Simulation summary

Calculations on V_Si in beta-Si₃N₄ (space group P6₃/m) (charge 0, spin 1, about Cs symmetry, nucleus: N with 1 N at 1.50 Å and 2 Si at 1.73 to 1.77 Å, part of the defect, 3.86 Å from the atom with the most spin) with DD-PBE0 on HSE06 geometries yield an isotropic ¹⁴N hfcc of -0.19 MHz, a ¹⁴N anisotropic hyperfine constant b (A∥ = a + 2b) of 0.06 MHz, a ¹⁴N quadrupole coupling constant e²qQ/h of 6.87 MHz and a Voronoi spin population of the atom of -0.001 electrons.